{"formula": "Co3 Li2 Ni3 O9 Ti1 (11-23)", "sg": "P31m", "xc": "r2SCAN meta-GGA", "remark": "may be polar", "surface energy [J/m2]": 1.26}
{"formula": "F2 Mo1 O2", "sg": "R3c", "xc": "r2SCAN meta-GGA", "bulk modulus [GPa]": 7}
{"formula": "zinc hafnium selenide (ZnHf4Se8)", "sg": "P3m1", "xc": "r²SCAN, with independent particles", "film's extinction coefficient k at 193 nm": 1.94, "film's refractive index n at 193 nm": 2.26, "thickness for an optical density of 3 at 193 nm [nm]": 54}
{"formula": "gallium aluminum arsenide (GaAl4As5)", "sg": "P3m1", "xc": "r2SCAN meta-GGA", "Debye mean of the sound speeds [km/s]": 3.70, "highest sound speed in any direction [km/s]": 6.24, "lowest sound speed in any direction [km/s]": 2.92, "acoustic impedance of a polycrystal [MRayl]": 23.3, "least lattice thermal conductivity at 300 K by Cahill's model [W/(m K)]": 0.78}
{"formula": "scandium indium sulfide (ScIn5S9)", "sg": "P63cm", "case": "carriers: electrons", "xc": "HSE06 with spin-orbit coupling where it matters, at 300 K", "density-of-states mass of the electrons in HSE06 [mₑ]": 1.62}
{"formula": "LiMgPtCd intermetallic", "sg": "F-43m", "xc": "r²SCAN+rVV10", "bulk modulus [GPa]": 91}
{"formula": "F1 K2 Nb3 O8 Sn1", "sg": "Cm", "xc": "r2SCAN meta-GGA", "net moment [μB/atom]": 0.00}
{"formula": "C2 Hf3 N1", "sg": "Immm", "xc": "r2SCAN meta-GGA", "density [g/cm³]": 13.02, "energy above competing phases [meV/atom]": -8, "cohesive energy [eV/atom]": 8.00, "states at Fermi level [per eV per atom]": 0.17}